DFT results

Compound  Symmetry  System  Theory  D(E) averaged from about 0.2 eV below to about 0.2 eV above EF [states/eV per atom]
(101)-oriented Ir5NbTa4 surface  P4/mmm  11.3 Å film  rev-vdW-DF2  0.768
Ni3TlO6  C2/m  -  GAM  0.744